Calculations on an O atom (bonded to 2 In and 1 Zn; 2.90 Å from the defect) (the lower in coupling of 2 such) at an O vacancy (charge 0; the missing O was bonded to 1 In, 2 Ga and 1 Zn; nearest metals In at 1.2 Å, Ga at 1.7 Å, Ga at 2.3 Å, Zn at 2.6 Å and In at 3.6 Å) in amorphous InGaZnO4 (cooled at 270 K/ps) with LAK on r²SCAN geometries (remark: such values missed their lab check; a learned potential made the glass) yield a C_Q(¹⁷O) of 4.18 MHz.